Rh_3 adsorbed on F-covered α-cristobalite SiO2(101) (4.9 F/nm²), energetically preferred flat adsorption geometry / r2SCAN+rVV10 (remark: the flat form isn't level) / shortest intracluster Rh–Rh distance: 2.37 angstrom / distance to the nearest surface F atom: 2.00 angstrom / sum of the Bader charges of the cluster atoms: 0.41 e / net spin magnetisation of the cluster by Hirshfeld partitioning: 1.0 μ_B / cluster–support adhesion energy, E_adh (gas-phase cluster fixed in the adsorbed geometry as reference, positive for binding): 0.93 eV